First-principles data

Within RPBE ΔSCF on r²SCAN+rVV10 geometries, a surface Rh atom (bonded to 9 Rh, and to N of the adsorbate; 0.2 Å above the adsorbate-free surface's top heavy atom; one of 2 alike) beside the adsorbed product of the step Hf(NMe2)4 → Hf(NMe2)3* + NMe2* on bare Rh(111) (coverage 1.01 per nm²) (remark: its lab check passed, but had no case like this; the product may have lower forms) is found to have a Rh 3d5/2 BE (vs. E_F, one-point calibration to experiment) of 307.01 eV and a ΔE_B(Rh 3d5/2) relative to the substrate line of -0.21 eV.